Calculated properties

SrBe11Se12 (P-31m) | HSE06 | calculated direct band gap 1.00 eV | volumetric mass density 4.74 g/cm^3
(NH4)3CsSn4Cl12 (P1) | HSE06 | calculated direct band gap 3.25 eV | calculated band gap with SOC 3.14 eV
half-Heusler ScPtSb (F-43m) | HSEsol | calculated direct band gap 1.54 eV | calculated band gap with SOC 0.81 eV | volumetric mass density 9.67 g/cm^3 | energy relative to competing phases -298 meV/atom
Li2CdSiSe4 (Pmn2_1) | HSE06 | calculated direct band gap 3.00 eV | calculated band gap with SOC 2.91 eV
Cs4TlPb2BiF12 (P2_1/m) | HSE06 | calculated direct band gap 3.34 eV | calculated band gap with SOC 2.79 eV | volumetric mass density 5.53 g/cm^3 | energy relative to competing phases 28 meV/atom
Cs2GaTaSe5 (C2) | r2SCAN+rVV10 | calculated direct band gap 0.35 eV
NaSn2As3 (Cmc2_1) | r2SCANh | calculated direct band gap 1.12 eV | volumetric mass density 4.53 g/cm^3 | energy relative to competing phases 75 meV/atom
YWB4 (Pbam) | HSEsol | calculated direct band gap 0.53 eV | calculated band gap with SOC 0.37 eV | volumetric mass density 8.45 g/cm^3 | energy relative to competing phases -57 meV/atom
CrSnO4F2 (C2/m) | HSE06 | calculated direct band gap 3.71 eV | calculated band gap with SOC 3.66 eV
stannite-type Cu2CdSiTe4 | HSE06 | calculated direct band gap 1.32 eV | calculated band gap with SOC 1.07 eV
BaGe (P2_12_12_1) | HSE06 | calculated direct band gap 0.36 eV | calculated band gap with SOC 0.36 eV
AlTaO4 (P2/c) | HSE06 | calculated direct band gap 5.56 eV
melanothallite (Cu2OCl2) | HSE06 | calculated direct band gap 3.14 eV
ordered Mg4.5Hg0.5Al2Se8 (C2) | HSE06 | calculated direct band gap 2.93 eV | calculated band gap with SOC 2.80 eV
ordered MgTe0.5Se0.5 (P-6m2) | HSE06 | calculated direct band gap 2.20 eV | calculated band gap with SOC 1.58 eV
Na2CuIn3Hf3S12 (P-1) | HSE06 | calculated direct band gap 2.10 eV
pyrochlore Pb2Ho2O7 | HSE06 (remark: 4f levels left out) | calculated direct band gap 2.27 eV | calculated band gap with SOC 2.24 eV
AlTe (R-3m) | HSE06 | calculated direct band gap 2.27 eV | calculated band gap with SOC 1.36 eV
LiTaTeO6 (P42nm) | r²SCAN | calculated direct band gap 3.19 eV
Ba2MgTeO6 (Fm-3m) | HSE06 | calculated direct band gap 3.94 eV
TlTaF6 (Ia-3) | HSE06 | calculated direct band gap 6.19 eV
La13Nd6O28 (R3m) | r²SCAN (remark: 4f levels left out) | calculated direct band gap 1.58 eV
B3Se2S (C2/m) | HSE06 | calculated direct band gap 4.22 eV | calculated band gap with SOC 3.44 eV | volumetric mass density 3.47 g/cm^3 | energy relative to competing phases 20 meV/atom
Sr5Cu6O8 (Im-3m) | HSE06 | calculated direct band gap 3.08 eV | calculated band gap with SOC 3.00 eV